Calculated properties

r2SCAN+rVV10 predicts that CaGeP2S6 in P21 has a ρ of 2.80 g cm⁻³ and a cohesive energy (E_coh) of 3.94 eV per atom. optB86b-vdW gives NO2Cl in P21 a ρ of 1.89 g cm⁻³. DFT-PBEsol predicts that MgRh2Ga in Fm-3m has a ρ of 9.05 g cm⁻³ and a N(E_F) of 0.29 per eV per atom. DFT-r2SCAN gives InCdNi3S2 in R-3m a ρ of 6.88 g cm⁻³, a cohesive energy (E_coh) of 3.79 eV per atom and a N(E_F) of 0.40 per eV per atom. DFT-r2SCAN gives MgPtGe in Pnma a ρ of 9.51 g cm⁻³, an energy above the convex hull of competing phases of -5 meV/atom, a cohesive energy (E_coh) of 4.40 eV per atom and a N(E_F) of 0.29 per eV per atom. r2SCAN+rVV10 gives Cs3Ta3O12B2 in P31m a ρ of 6.96 g cm⁻³, an energy above the convex hull of competing phases of 22 meV/atom and a cohesive energy (E_coh) of 6.56 eV per atom. DFT-r2SCAN predicts that SD-Li2PO2N has a ρ of 2.64 g cm⁻³, an energy above the convex hull of competing phases of -7 meV/atom and a cohesive energy (E_coh) of 4.89 eV per atom. DFT-r2SCAN predicts that VCdAgO4 in I-4 has a ρ of 4.71 g cm⁻³, an energy above the convex hull of competing phases of 106 meV/atom and a cohesive energy (E_coh) of 4.51 eV per atom. DFT-r2SCAN gives PaCuCl6 in P-31m (no spin) a ρ of 3.64 g cm⁻³ and a cohesive energy (E_coh) of 3.98 eV per atom. DFT-r2SCAN gives AlCaSi in I41md a ρ of 2.39 g cm⁻³, an energy above the convex hull of competing phases of 13 meV/atom, a cohesive energy (E_coh) of 3.88 eV per atom and a N(E_F) of 0.35 per eV per atom. r2SCAN+rVV10 predicts that yellow-phase caesium tin iodide has a ρ of 4.85 g cm⁻³, an energy above the convex hull of competing phases of -22 meV/atom and a cohesive energy (E_coh) of 2.79 eV per atom. DFT (LDA) gives LuZn in Pm-3m a ρ of 10.34 g cm⁻³ and a N(E_F) of 1.00 per eV per atom. DFT-r2SCAN gives YLi3Sb2 in P-3m1 a ρ of 4.57 g cm⁻³. r2SCAN+rVV10 gives Tl5S2I in P4/mbm a ρ of 7.89 g cm⁻³, an energy above the convex hull of competing phases of 37 meV/atom and a cohesive energy (E_coh) of 2.88 eV per atom. DFT-r2SCAN gives TaDyPb2O6 in R3 a ρ of 9.65 g cm⁻³ and an energy above the convex hull of competing phases of 48 meV/atom. r2SCAN+rVV10 predicts that CsLiZnS2 in I-4m2 has a ρ of 3.96 g cm⁻³, an energy above the convex hull of competing phases of -46 meV/atom and a cohesive energy (E_coh) of 3.40 eV per atom. DFT-r2SCAN gives BaTiSe3 in P63/mmc a ρ of 5.34 g cm⁻³, an energy above the convex hull of competing phases of 22 meV/atom, a cohesive energy (E_coh) of 4.61 eV per atom and a N(E_F) of 0.19 per eV per atom. DFT-r2SCAN predicts that YCdSn3P5 in R3m has a ρ of 5.51 g cm⁻³, an energy above the convex hull of competing phases of 152 meV/atom, a cohesive energy (E_coh) of 3.49 eV per atom and a N(E_F) of 0.16 per eV per atom. Experimentally, Li2Ti2O5 (cubic) has a density of 3.5 g/cm³. DFT-r2SCAN gives Li2Ti2O5 in Ccc2 a ρ of 2.54 g cm⁻³, an energy above the convex hull of competing phases of 84 meV/atom and a cohesive energy (E_coh) of 5.91 eV per atom. r2SCAN+rVV10 predicts that Cs2WO4 in Pnma has a ρ of 5.40 g cm⁻³, an energy above the convex hull of competing phases of -115 meV/atom and a cohesive energy (E_coh) of 5.45 eV per atom. DFT-r2SCAN gives Ni2NaS3 in R-3m a ρ of 3.62 g cm⁻³, an energy above the convex hull of competing phases of 20 meV/atom and a cohesive energy (E_coh) of 3.87 eV per atom. r2SCAN+rVV10 predicts that MoB2O6 in Cm has a ρ of 3.20 g cm⁻³, an energy above the convex hull of competing phases of 63 meV/atom and a cohesive energy (E_coh) of 6.27 eV per atom. Experiment gives Ba(IO3)2 (C2/c) a density of 5.23 g/cm³ (293 K). optB86b-vdW gives Ba(IO3)2 in R3 a ρ of 4.73 g cm⁻³ and an energy above the convex hull of competing phases of 98 meV/atom. DFT-r2SCAN predicts that In4Au3La in P4/nmm has a ρ of 10.34 g cm⁻³, an energy above the convex hull of competing phases of 5 meV/atom, a cohesive energy (E_coh) of 3.52 eV per atom and a N(E_F) of 0.40 per eV per atom.